DFT results

Sc$_{12}$Co$_{6}$Ge [Im$\bar{3}$] was studied in r²SCAN, where its formation energy equals -0.25 eV per atom. Within r2SCAN+rVV10, CsTlRuO$_{4}$ [I$\bar{4}$] is found to have a formation energy of -1.10 eV per atom. Ti$_{4}$Ni$_{15}$Ga [P4/mmm] was studied in r²SCAN, where its formation energy equals -0.43 eV per atom. Sr$_{2}$YbTaO$_{6}$ [P2$_{1}$/c] was studied in r²SCAN, where its formation energy equals -3.38 eV per atom. Nb$_{2}$V$_{3}$Al [P6$_{3}$/mmc] was studied in r²SCAN, where its formation energy equals -0.16 eV per atom. spinel CdAl2S4 [Fd-3m] was studied in r²SCAN, where its formation energy equals -1.14 eV per atom. Zr$_{2}$TiPd$_{9}$ [P4/mmm] was studied in r²SCAN, where its formation energy equals -0.77 eV per atom. Within r²SCAN, NiPd$_{3}$ [Pnnm] is found to have a formation energy of 0.01 eV per atom. ordered Cs$_{3}$AuBr$_{1.5}$Cl$_{0.5}$ [C2/m] was studied in r2SCAN+rVV10, where its formation energy equals -1.46 eV per atom. Pd$_{6}$SnTeS [I4mm] was studied in r²SCAN, where its formation energy equals -0.42 eV per atom. Within r²SCAN, Sc$_{2}$Co$_{2}$Sn$_{2}$C [C2/m] is found to have a formation energy of -0.34 eV per atom. Within r²SCAN, Np$_{2}$MnIr$_{3}$ [R$\bar{3}$m] is found to have a formation energy of -0.73 eV per atom. Na$_{3}$La$_{2}$AcSe$_{6}$ [C2/m] was studied in r2SCAN+rVV10, where its formation energy equals -2.01 eV per atom. U4C2N [R-3m] was studied in r²SCAN, where its formation energy equals -0.61 eV per atom. K$_{3}$IrF$_{7}$ [Cm] was studied in r²SCAN, where its formation energy equals -2.47 eV per atom. C$_{6}$H$_{8}$Br$_{2}$HgN$_{2}$ [P$\bar{1}$] was studied in r2SCAN+rVV10, where its formation energy equals -0.14 eV per atom. BaSn$_{3}$ [P6$_{3}$/mmc] was studied in r²SCAN, where its formation energy equals -0.49 eV per atom. Experimentally, it has a formation enthalpy of -46.5 kcal/mol (298 K). Within r²SCAN, SnRhCa<sub>2</sub>O<sub>6</sub> [No. 14] is found to have a formation energy of -2.16 eV per atom. Within r²SCAN, rock salt silver monochloride [Fm$\bar{3}$m] is found to have a formation energy of -0.64 eV per atom. Experimentally, it has a formation enthalpy of -127.1 kJ/mol, or -0.6587 eV/atom (298 K). Within r2SCAN+rVV10, KLiWS$_{4}$ [P2$_{1}$/m] is found to have a formation energy of -1.02 eV per atom. Within r²SCAN, BaCeBS$_{4}$ [P2$_{1}$/m] is found to have a formation energy of -1.81 eV per atom. C4H9Li2MoNO9 [C2/m] was studied in r2SCAN+U+rVV10, where its formation energy equals -1.15 eV per atom. Within r²SCAN, BiTa$_{7}$O$_{19}$ [P6$_{3}$22] is found to have a formation energy of -2.94 eV per atom. Within r2SCAN+rVV10, Hg2Cr2TaSe6 [C2/m] is found to have a formation energy of -0.60 eV per atom.